First-principles data

compound, symmetry, method, remark, result, lab value
SrGa2O4 (strontium gallate), P2_1/c, r²SCAN shifted to the HSE06 gap, -, refractive index at 589 nm (at 9° from a) 1.76; refractive index at 589 nm (along b) 1.78; refractive index at 589 nm (nearly perpendicular to the ab plane) 1.78, -
C10H8Br2Cl2CuN2, P2_1/c, r²SCAN+rVV10 shifted to the HSE06 gap, -, refractive index at 589 nm (at 17° from a) 1.66; refractive index at 589 nm (along b) 1.93; refractive index at 589 nm (at 18° from c) 1.93, -
LiTiMoO4, Cmcm, r²SCAN+U shifted to the HSE06 gap, -, refractive index at 589 nm (along a) 2.22; refractive index at 589 nm (along b) 2.37; refractive index at 589 nm (along c) 2.32, -
RaUSi2O8, Cmcm, r²SCAN shifted to the HSE06 gap, -, refractive index at 589 nm (along a) 1.73; refractive index at 589 nm (along b) 1.81; refractive index at 589 nm (along c) 1.72, -
ZnP2N4, R-3, r²SCAN shifted to the HSE06 gap, -, refractive index at 589 nm (across c) 2.05; refractive index at 589 nm (along c) 2.08, -
Rb2PoCl4, I4/mmm, r²SCAN+rVV10 shifted to the HSE06 gap, -, refractive index at 589 nm (across c) 1.98; refractive index at 589 nm (along c) 1.67, -
PON (phosphorus oxynitride), P1, r²SCAN shifted to the HSE06 gap, -, refractive index at 589 nm (at 39° from a) 1.71; refractive index at 589 nm (at 39° from b) 1.74; refractive index at 589 nm (at 9° from c) 1.81, -
NiWO4 (nickel tungstate), C2/m, r²SCAN+U shifted to the HSE06 gap, -, refractive index at 589 nm (nearly perpendicular to the ab plane) 2.11; refractive index at 589 nm (along b) 2.17; refractive index at 589 nm (at 6° from a) 2.17, -
Ba8Bi4O17, P1, r²SCAN shifted to the HSE06 gap, -, refractive index at 589 nm (nearly perpendicular to the ab plane) 2.22; refractive index at 589 nm (nearly perpendicular to the ac plane) 2.40; refractive index at 589 nm (at 9° from a) 2.41, -
NH4RbBr2, I4_1/amd, r²SCAN shifted to the HSE06 gap, -, refractive index at 589 nm (across c) 1.63; refractive index at 589 nm (along c) 1.61, -
Ba2LaMoO6, C2/m, r²SCAN+U shifted to the HSE06 gap, -, refractive index at 589 nm (along c) 2.24; refractive index at 589 nm (along b) 2.26; refractive index at 589 nm (perpendicular to the bc plane) 2.30, -
BaGa2Sb2O7, R32, r²SCAN shifted to the HSE06 gap, -, refractive index at 589 nm (across c) 1.91; refractive index at 589 nm (along c) 1.82, -
SrTiO3, P21/m, r²SCAN shifted to the HSE06 gap, -, refractive index at 589 nm (along b) 1.80; refractive index at 589 nm (along c) 1.83; refractive index at 589 nm (perpendicular to the bc plane) 1.92, "SrTiO3 (Pm-3m): refractive index = 2.49 (average index, visible); SrTiO3 (cubic, Pm-3m): refractive index = 2.41 (298 K)"
Bi2FeGaO6, P1, r²SCAN+U shifted to the HSE06 gap, -, refractive index at 589 nm (at 43° from b) 2.28; refractive index at 589 nm (at 48° from b) 2.40; refractive index at 589 nm (at 44° from c) 2.40, -
C8H7IO2Ru, P-1, r²SCAN+rVV10 shifted to the HSE06 gap, -, refractive index at 589 nm (at 36° from c) 1.90; refractive index at 589 nm (at 37° from b) 1.92; refractive index at 589 nm (at 19° from a) 2.07, -
KAu3SeS, P3m1, r²SCAN+rVV10 shifted to the HSE06 gap, -, refractive index at 589 nm (across c) 3.22; refractive index at 589 nm (along c) 2.73, -
K2HfSe3, Cmcm, r²SCAN+rVV10 shifted to the HSE06 gap, -, refractive index at 589 nm (along a) 2.25; refractive index at 589 nm (along b) 2.29; refractive index at 589 nm (along c) 2.79, -
LiNpSbS4, Imma, r²SCAN+rVV10 shifted to the HSE06 gap, -, refractive index at 589 nm (along a) 2.91; refractive index at 589 nm (along b) 2.92; refractive index at 589 nm (along c) 2.93, -
RbLaSe4, P4/nbm, r²SCAN+rVV10 shifted to the HSE06 gap, -, refractive index at 589 nm (across c) 2.93; refractive index at 589 nm (along c) 2.31, -
BaMn2(PO4)2, R-3, r²SCAN+U shifted to the HSE06 gap, -, refractive index at 589 nm (across c) 1.75; refractive index at 589 nm (along c) 1.74, -
NaMn(SeO4)2, C2/m, r²SCAN shifted to the HSE06 gap, -, refractive index at 589 nm (at 9° from b) 1.82; refractive index at 589 nm (at 15° from c) 1.82; refractive index at 589 nm (at 17° from a) 1.88, -
CeRhSe3, Pnma, r²SCAN shifted to the HSE06 gap, -, refractive index at 589 nm (along a) 3.98; refractive index at 589 nm (along b) 3.95; refractive index at 589 nm (along c) 3.48, -
Y2AgNpO8, C2/m, r²SCAN shifted to the HSE06 gap, "Its Ag is formally divalent, but has no moment here. Opposed spins weren't tried, and may lie lower and have a far wider gap, so this state and its values may be false", refractive index at 589 nm (at 21° from a) 2.09; refractive index at 589 nm (at 29° from c) 2.46; refractive index at 589 nm (along b) 2.59, -
CaCF, C2/m, r²SCAN shifted to the HSE06 gap, -, refractive index at 589 nm (at 45° from a) 1.67; refractive index at 589 nm (along b) 1.68; refractive index at 589 nm (at 39° from c) 1.88, -